Computed values

a free-standing (110) film of 4 cation layers cut from non-polar orthorhombic (Pbcn) ZrO2 (indexed on a 5.0 × 5.6 × 5.2 Å cell, with 3 H2O taken up on each face per 39 Å² cell) was studied in r2SCAN on r2SCAN+rVV10 geometries (remark: the same calculation in r2SCAN+rVV10 missed its lab check; the Pbcn crystal isn't quite a minimum; it may have no barrier to the lower form; only metastable), where its specific surface energy (mean of both faces, relative to the crystal and free H2O at 0 K) equals -0.33 J/m2 and its mean H2O uptake energy per molecule, relative to the adsorbate-free film (negative if downhill) equals -1.476 eV.